{"compound": "α-cristobalite SiO2(101) with 4.9 single silanols per nm²", "system": "band of the Si-O stretch of OH bonded to Si (mixed with the motion of the slab's own bonds; 3 modes per cell) at the reacting site before the step O-HfBr3* + H2O → O-HfBr2(OH)* + HBr (earlier: HfBr4 binds at O-H and loses Br as HBr), 1.6 nm² cell", "method": "rev-vdW-DF2", "⟨d⟩ of the stretching bonds [Å]": 1.637}